{"formula": "an isolated pair of neutral Hf and Tl atoms", "case": "lowest electronic state found, the interaction energy over the bare nuclei's repulsion", "xc": "scalar-relativistic r2SCAN", "remark": "not checked against measurements", "Coulomb screening function at an internuclear distance of 1 Å": 0.00388, "Coulomb screening function at an internuclear distance of 1.1 Å": 0.00271}